The reaction O-H* + Ru(tmm)(CO)3 → O-Ru(CO)3(tmm·H)* (Ru(tmm)(CO)3 = tricarbonyl(trimethylenemethane)ruthenium) at a full inhibitor layer of aniline (bound by aniline → C6H6N* + H*; 1.4 per nm²) on dried amorphous SiO2 surface exposing strained Si sites (free OH density 1.4 nm⁻²) (supercell area 1.45 nm², p_gas = 10 Pa) was studied in transition-state theory on r2SCAN+rVV10 (remark: not checked against measurements; a higher saddle may lie on the way; an unconfirmed saddle; one patch of a glass that a learned potential made; the slab has a lower form; with estimated vibrations), where its Arrhenius activation energy for reaction from the adsorbed state (250 °C) equals 1.12 eV, its log10 of the attempt frequency for reaction from the adsorbed state in s⁻¹ at 250 °C equals 12.4, its log10 of the rate constant from the adsorbed state in s⁻¹ at 250 °C equals 1.6, its base-10 logarithm of the reverse rate coefficient in s⁻¹ at 250 °C equals 2.4 and its log₁₀ of the forward reaction rate per surface site (s⁻¹) at 250 °C, back reaction ignored equals -6.4.

The reaction O-H* + Ru(cymene)(chd) → O-Ru(cymene)(chd·H)* (Ru(cymene)(chd) = (1,3-cyclohexadiene)(p-cymene)ruthenium) on amorphous Al2O3 with 7.2 OH per nm² (1.11 nm² cell, gas at 10 Pa) was studied in transition-state theory on ωB97M-V//r2SCAN+rVV10 (remark: r2SCAN+rVV10 missed its lab check on sticking probabilities; a lower path may exist; crowded by its periodic images; includes a surface proton's move; one patch of a glass that a learned potential made; the saddle may be that of another motion; the slab has a lower form), where its Arrhenius activation energy for reaction from the adsorbed state (250 °C) equals 0.98 eV, its log10 of the rate constant from the adsorbed state in s⁻¹ at 250 °C equals 2.1 and its log₁₀ of the forward reaction rate per surface site (s⁻¹) at 250 °C, back reaction ignored equals 0.1.

Within transition-state theory on optB88-vdW//r2SCAN+rVV10, the reaction MoCl5 → MoCl4* + Cl* at a full inhibitor layer of 1-hexyne (bound by BuCCH → C6H9* + ½ H2; 5.4 per nm²) on bare W(110) (1.48 nm² cell, gas at 10 Pa) (remark: not checked against measurements; an unconfirmed saddle; the adsorbed precursor is ionized, so this holds only at about one per cell; the top may be a constrained point on the way into the layer; with estimated vibrations) is found to have an Arrhenius activation energy for reaction from the adsorbed state (400 °C) of 2.09 eV, a log10 of the rate constant from the adsorbed state in s⁻¹ at 400 °C of -4.2 and a log₁₀ of the forward reaction rate per surface site (s⁻¹) at 400 °C, back reaction ignored of -9.0.

The reaction [C2H4S2]H* + HfCl4 → [C2H4S2]HfCl3* + HCl at a full inhibitor layer of 1,2-ethanedithiol (bound by ethanedithiol + NH2* → C2H5S2* + NH3; 3.4 per nm²) on amorphous Si3N4 with 4.3 NH2 and 4.3 NH per nm² (1.16 nm² cell, gas at 10 Pa) was studied in transition-state theory on r2SCAN+rVV10 (remark: not checked against measurements; its edge-sharing tetrahedra may be unusually reactive; one patch of a glass that a learned potential made; the reference layer relaxed to a lower form; the slab has a lower form; with estimated vibrations), where its Arrhenius activation energy for reaction from the adsorbed state (250 °C) equals 1.12 eV, its log10 of the attempt frequency for reaction from the adsorbed state in s⁻¹ at 250 °C equals 13.1, its log10 of the rate constant from the adsorbed state in s⁻¹ at 250 °C equals 2.3, its base-10 logarithm of the reverse rate coefficient in s⁻¹ at 250 °C equals 12.5 and its log10 of the reactive sticking coefficient at 250 °C equals -3.9.

The reaction AlMe2(OiPr) → AlMe(OiPr)* + Me* (AlMe2(OiPr) = isopropoxodimethylaluminium) at a full inhibitor layer of bis(dimethylamino)dimethylsilane (bound by SiMe2(NMe2)2 → SiC6H17N2* + ½ H2; 1.9 per nm²), less one molecule per cell, on bare ruthenium(0001) (supercell area 1.57 nm², p_gas = 10 Pa) was studied in transition-state theory on rev-vdW-DF2//r2SCAN+rVV10 (remark: not checked against measurements; from a constrained structure, not a true saddle; with estimated vibrations), where its Arrhenius activation energy for reaction from the adsorbed state (250 °C) equals 0.07 eV, its log10 of the rate constant from the adsorbed state in s⁻¹ at 250 °C equals 12.4, its base-10 logarithm of the reverse rate coefficient in s⁻¹ at 250 °C equals 12.1 and its log₁₀ of the forward reaction rate per surface site (s⁻¹) at 250 °C, back reaction ignored equals 4.3.

Within transition-state theory on optB88-vdW//r2SCAN+rVV10, the reaction [C6H6N]* + Hf(MeCp)2Me(OMe) → Me* + [C6H6N]Hf(MeCp)2(OMe) (Hf(MeCp)2Me(OMe) = methoxo(methyl)bis(methylcyclopentadienyl)hafnium) at a full inhibitor layer of aniline (bound by aniline + OH* → C6H6N* + H2O; 4.2 per nm²) on amorphous HfO2 with 6.7 OH per nm² (1.19 nm² cell, gas at 10 Pa) (remark: not checked against measurements; a higher saddle may lie on the way; from a constrained structure, not a true saddle; one patch of a glass that a learned potential made; with estimated vibrations) is found to have an Arrhenius activation energy for reaction from the adsorbed state (250 °C) of 2.57 eV, a log10 of the rate constant from the adsorbed state in s⁻¹ at 250 °C of -13.9, a base-10 logarithm of the reverse rate coefficient in s⁻¹ at 250 °C of -9.5 and a log10 of the reactive sticking coefficient at 250 °C of -24.0.

Within transition-state theory on optB88-vdW//r2SCAN+rVV10, the reaction O-H* + Ru(EtCp)2 → O-Ru(EtCp)* + EtCpH (Ru(EtCp)2 = bis(ethylcyclopentadienyl)ruthenium) at a full inhibitor layer of trimethoxy(propyl)silane (bound by Si(nPr)(OMe)3 + H* → SiC5H13O2* + CH4O; 1.6 per nm²) on amorphous Ta2O5 with 4.7 OH per nm² (1.27 nm² cell, gas at 10 Pa) (remark: not checked against measurements; an unconfirmed saddle; one patch of a glass that a learned potential made; the slab has a lower form; with estimated vibrations) is found to have an Arrhenius activation energy for reaction from the adsorbed state (250 °C) of 1.69 eV, a log10 of the rate constant from the adsorbed state in s⁻¹ at 250 °C of -3.5 and a log10 of the reactive sticking coefficient at 250 °C of -12.3.

Within transition-state theory on rev-vdW-DF2//r2SCAN+rVV10, the reaction MoCp2H2 → MoH2(C5H5)* + C5H5* (MoCp2H2 = bis(cyclopentadienyl)dihydridomolybdenum) at a full inhibitor layer of bis(dimethylamino)dimethylsilane (bound by SiMe2(NMe2)2 → SiC4H12N* + C2H6N*; 1.1 per nm²), less one molecule per cell, on bare TiN(100) (1.78 nm² cell, gas at 10 Pa) (remark: not checked against measurements; a spectator ligand has slipped on or left its metal; an unconfirmed saddle; its electronic state is in doubt; with estimated vibrations) is found to have an Arrhenius activation energy for reaction from the adsorbed state (250 °C) of 1.64 eV, a log10 of the rate constant from the adsorbed state in s⁻¹ at 250 °C of -2.7, a base-10 logarithm of the reverse rate coefficient in s⁻¹ at 250 °C of -4.7 and a log10 of the reactive sticking coefficient at 250 °C of -3.9.

The reaction Co(CO)3(NO) → O* + C3CoNO3* on bare copper(111) (supercell area 0.88 nm², p_gas = 10 Pa) was studied in transition-state theory on r2SCAN+rVV10 (remark: this method missed its lab check on sticking probabilities; with estimated vibrations), where its Arrhenius activation energy for reaction from the adsorbed state (250 °C) equals 0.70 eV, its log10 of the attempt frequency for reaction from the adsorbed state in s⁻¹ at 250 °C equals 14.0, its log10 of the rate constant from the adsorbed state in s⁻¹ at 250 °C equals 7.2, its base-10 logarithm of the reverse rate coefficient in s⁻¹ at 250 °C equals -3.0 and its log₁₀ of the forward reaction rate per surface site (s⁻¹) at 250 °C, back reaction ignored equals 3.5.